[r2SCAN] YMgGa in P-62m: localized surface plasmon resonance quality factor −ε_1/ε_2 at 250 nm = 0.37, reflectance R at λ = 250 nm = 48 %, daylight transmittance at a film thickness of 10 nm = 18 %
[r2SCAN] half-Heusler LiInGe: localized surface plasmon resonance quality factor −ε_1/ε_2 at 250 nm = 1.24, reflectance R at λ = 250 nm = 69 %, daylight transmittance at a film thickness of 10 nm = 24 %, 250 nm reflectivity contrast between light polarizations = 0 points
[r2SCAN] half-Heusler LiInSn: localized surface plasmon resonance quality factor −ε_1/ε_2 at 250 nm = 1.49, reflectance R at λ = 250 nm = 69 %, daylight transmittance at a film thickness of 10 nm = 20 %, 250 nm reflectivity contrast between light polarizations = 0 points
[r2SCAN] Li2ZnGe3 in Pna21: localized surface plasmon resonance quality factor −ε_1/ε_2 at 250 nm = 0.86, reflectance R at λ = 250 nm = 64 %, daylight transmittance at a film thickness of 10 nm = 13 %, 250 nm reflectivity contrast between light polarizations = 7 points
[r2SCAN] MgAlB in F-43m: localized surface plasmon resonance quality factor −ε_1/ε_2 at 250 nm = 0.80, reflectance R at λ = 250 nm = 69 %, daylight transmittance at a film thickness of 10 nm = 55 %, 250 nm reflectivity contrast between light polarizations = 0 points